Calculated properties

At the r2SCAN+rVV10 level, the etch step (*O)2SiF2 + HF(g) → (*O)SiF3 + *OH (HF breaking the Si-O back bond; once the site has reacted with 1 HF) on α-quartz SiO2(10-10) with a vicinal silanol density of 7.6 nm⁻² (A_cell = 1.31 nm²) shows a bond length d_Si–F in the product for the bond formed in the reaction of 1.59 angstrom and a bond length d_O–H in the product for the bond formed in the reaction of 0.98 angstrom.